Within HSE06 hybrid DFT, monoclinic Rb7Br9 (space group P2/m) is found to have a calculated smallest direct band-gap energy Eg,dir of 3.43 eV.

orthorhombic SrLuCuSe3 (space group Cmcm) was studied in r2SCAN meta-GGA, where its formation enthalpy equals -1.75 eV/atom.

Within DD-RSH-CAM with spin-orbit coupling, monoclinic Ag2In2GeS6 (space group Cc) is found to have a calculated energy gap of 2.54 eV. When it is measured, the optical gap is 1.96 eV (single crystal, 300 K).

Within r2SCAN meta-GGA, orthorhombic La3Os (space group Pnma) is found to have a formation enthalpy of -0.17 eV/atom.